First-principles data

4H-silicon carbide, N_C-V_Si associate, 4H polytype, charge -1, spin 1, on the hexagonal site of C and the quasi-cubic site of Si, about Cs symmetry, nucleus: C with 4 Si at 1.87 to 1.90 Å, 2.95 Å from the atom with the most spin, mean of 2 alike
functional: r²SCAN on HSE06 geometries
remark: in a test radical the isotropic part was over 25% off the all-electron value
isotropic HFCC for ¹³C: 8.18 MHz
anisotropic ¹³C HFC A_aniso (A∥ = A_iso + 2A_aniso): 2.81 MHz